Simulation summary

r2SCAN+rVV10 run on unsupported (111) thin film of fluorite-structured CeO₂ (Fm-3m) with 5 cation layers, with 3 × (O replaced by 2 F) on each face per 51 Å² cell (remark: not checked against measurements) finished: effective coordination number in cation layer 1 (counted from the surface, mean of both faces) = 7.9, effective coordination number in cation layer 2 (counted from the surface, mean of both faces) = 7.9, effective coordination number in cation layer 3 (counted from the surface, mean of both faces) = 8.0
r2SCAN+rVV10 run on a free-standing (100) film of 8 cation layers cut from rock salt (Fm-3m) GaN, 2×2 cell, with 2 H2O taken up on each face per 36 Å² cell (remark: not checked against measurements; it may have no barrier to the lower form; only metastable) finished: effective coordination number in cation layer 1 (counted from the surface, mean of both faces) = 4.2, effective coordination number in cation layer 2 (counted from the surface, mean of both faces) = 5.8, effective coordination number in cation layer 3 (counted from the surface, mean of both faces) = 6.0, effective coordination number in cation layer 4 (counted from the surface, mean of both faces) = 6.0